Computed values

With r2SCAN on HSE06 geometries, we obtain for La replacing Hf paired with Nb replacing Hf in monoclinic HfO2 (space group P2_1/c) (charge +1, spin 1/2, about C1 symmetry, nucleus: La with 7 O at 2.30 to 2.42 Å, part of the defect, 4.38 Å from the atom with the most spin) a net unpaired spin inside the atomic Voronoi polyhedron of 0.025 electrons.
Calculations on Mg on Si's site next to P on Si's site in 4H-SiC (space group P63mc) (4H polytype, charge +1, spin 1, on the quasi-cubic site of Si and the quasi-cubic site of Si, about C1 symmetry, nucleus: P with 4 C at 1.75 to 1.83 Å, part of the defect, 3.79 Å from the atom with the most spin) with DD-PBE0 on HSE06 geometries yield a net unpaired spin inside the atomic Voronoi polyhedron of 0.002 electrons.
With r2SCAN on HSE06 geometries, we obtain for Si replacing La paired with a La-site vacancy in A-type La2O3 (charge -1, spin 1/2, about C1 symmetry, nucleus: La with 7 O at 2.26 to 2.93 Å, 2.51 Å from the atom with the most spin) (remark: this charge is never the stable one) a net unpaired spin inside the atomic Voronoi polyhedron of -0.005 electrons.